Task: estimate the r²SCAN molecular dynamics result for the recoil ejection of H from the surface of Si(111):H (1 H per top Si) + 1.7 HCl/nm² (H knocked outward at 0° to the surface normal, no atom higher, 1 H-Si bond to the substrate, 1.15 nm² supercell at 0 K) (remark: not checked against measurements).
Answer: estimated final outward KE of ejected H following a recoil of 4.131 eV 0.14 eV and estimated final outward KE of ejected H following a recoil of 5.403 eV 1.53 eV